Computed values

According to r²SCAN+SOC, In9SnBi2 [P4/mmm] has a density of states within about 0.4 eV of the Fermi level of 0.494 states/eV per atom.

According to HSE06, Ru5 Ta4 Zn1 [P4/mmm] (remark: doubtful) has a density of states within about 0.2 eV of the Fermi level of 0.609 states/eV per atom.

At the LDA level, a (001) film of Hf2 Ir1 Pd1 (about 9 Å thick (on the ordered crystal's own axes)) shows a density of states within about 0.2 eV of the Fermi level of 0.686 states/eV per atom.

At the r2SCAN level, Ca5Al4 [C2/m] shows a lattice constant a of 11.03 Å, a lattice constant b of 4.847 Å and a lattice constant c of 10.85 Å.

According to TASK, the neutral bromine self-interstitial in tin(II) bromide (SnBr2) [P63/m] (36-atom cell) has a net spin moment of the cell of 1 μB and a largest spin moment on one atom of 0.237 μB.

At the TM level, a lead-on-cadmium substitution (site 4 of 4) in Cd4 Mg1 S3 Se2 [Cm] (1 in 16) (remark: doubtful: it includes the strain energy of another functional's geometry) shows a substitution energy of 0.8 eV.

At the MACE-MPA-0 (machine-learned potential) level, Ba2 La4 O2 Sb3 [I4/mmm] shows a shear modulus (Hill average) of 22.92 GPa, a Young's modulus (Hill average) of 58.38 GPa, an elastic constant C11 of 74.58 GPa, an elastic constant C12 of 39.99 GPa, an elastic constant C13 of 21.28 GPa and an elastic constant C33 of 74.44 GPa.

According to HSE06, a neutral nitrogen vacancy defect in N1 Si3 Zr5 [P-31m] (54-atom cell) has a density of states within about 0.4 eV of the Fermi level of 0.356 states/eV per atom.

According to PBEsol, Ti4NbN5 [Fmmm] has a density of states within about 0.4 eV of the Fermi level of 0.424 states/eV per atom.

According to TASK, Sm-type lithium has a density of states within about 0.2 eV of the Fermi level of 0.415 states/eV per atom and a mean Fermi velocity of 9.053 10⁵ m/s.

According to vdW-DF-cx, a (110)-oriented surface of In1 Ni1 Pd1 Zn1 [F-43m] (6.5 Å film) (remark: doubtful: it includes the strain energy of another functional's geometry) has a surface energy of 1.3 J/m².

According to HSE06, a neutral C vacancy in κ-Co3AlC [Pm-3m] (35-atom cell) has a density of states within about 0.4 eV of the Fermi level of 0.189 states/eV per atom, a spin polarisation near the Fermi level of 31.30 %, a net spin moment of the cell of 23.64 μB and a largest spin moment on one atom of 1.312 μB.

At the r²SCAN+SOC level, Bi substituting for Mg in AlB2-type MgB2 [P6/mmm] (12.5% Bi) shows a density of states within about 0.4 eV of the Fermi level of 0.201 states/eV per atom.

At the PBEsol level, 211 MAX phase vanadium aluminum carbide shows a density of states within about 0.4 eV of the Fermi level of 0.543 states/eV per atom.

At the r2SCAN level, Al1 Au1 Nb1 [P-6m2] shows a density of states within about 0.2 eV of the Fermi level of 0.597 states/eV per atom and a mean Fermi velocity of 2.888 10⁵ m/s.

At the LDA level, a (100)-oriented surface of Ag2 Ge1 S1 Te2 [Cmc21] (19.5 Å film) shows a theoretical band gap of 0.2 eV.

According to vdW-DF2, a (100)-oriented surface of Ag1 Al2 Cu4 [I4/mmm] (6.0 Å film) (remark: doubtful: the cells may differ in a second way, such as a distortion that only some of them made, so their differences needn't come from the stated change) has a work function of 4.0 eV.

According to r2SCAN, Au substituting for Zn (site 2 of 5) in Ca2Zn7Ga [P-4m2] (7.14% Au) has a density of states within about 0.4 eV of the Fermi level of 0.391 states/eV per atom.

According to PBEsol, a (100)-oriented surface of Al3 As2 P1 [I-4m2] (6.0 Å film) has a surface energy of 0.9 J/m².

According to HSE06, a (111)-oriented surface of Co8 N1 [Fm-3m] (16.4 Å film) (remark: doubtful: the run may have ended in a false, metastable or unconverged electronic or spin state) has a work function of 4.7 eV.

According to PBEsol, a strontium-on-lanthanum substitution (site 1 of 2) in La6 N1 O5 [C2/m] (1 in 18) has a density of states within about 0.4 eV of the Fermi level of 0.405 states/eV per atom.

According to HSE06, the (100) surface of PdTe5 [P2/m] (10.2 Å film) (remark: doubtful: it includes the strain energy of another functional's geometry) has a surface energy of 0.3 J/m².

At the r2SCAN level, Co substituting for Pt (next to 5 Al and 7 Pt) in Pt5Al3 [Pbam] (1 in 20) shows a density of states within about 0.4 eV of the Fermi level of 0.281 states/eV per atom.

According to HSE06, a (11-20)-oriented surface of Ag1 Co1 [P3m1] (4.0 Å film) (remark: doubtful: the cells may be in different spin or electronic states, so their differences needn't come from the stated change) has a work function of 4.0 eV.

According to HSE06, Cu2 Er1 Si2 [I4/mmm] has a theoretical band gap of 0.0 eV.

At the PBEsol level, a sheet of Ge1 Sb1 Te3 shows a work function of 4.8 eV.

According to LDA, a (010)-oriented surface of Cs1 In1 P2 Zn1 [C2/m] (4.2 Å film) has an electron affinity of 2.7 eV.

According to PBEsol, TiCoNiZn [I-4m2] has a volume of 12 Å³ per atom.

At the r²SCAN+SOC level, a (11-20)-oriented surface of O6 Sb1 Te1 Tl1 [P312] (10.6 Å film) (remark: doubtful: it includes the strain energy of another functional's geometry) shows a surface energy of 0.9 J/m².

At the r²SCAN+D3(BJ) level, a (100)-oriented surface of Ba2 Hf1 Se4 [I4/mmm] (12.8 Å film) shows an ionization energy of 4.6 eV.

At the TM level, a sheet of Ce1 H2 O6 P2 [P-3m1] (3 layers) shows a theoretical smallest direct gap of 1.428 eV.

At the r2SCAN level, O4 Ti1 V1 [I41md] shows a density of 4.439 g/cm³, a mean distance to the nearest neighbour of 1.858 Å, a lattice constant a of 6.448 Å, a lattice constant c of 5.859 Å, a mean distance from V to its 6 nearest neighbours of 1.931 Å and a mean distance from Ti to its 6 nearest neighbours of 1.965 Å.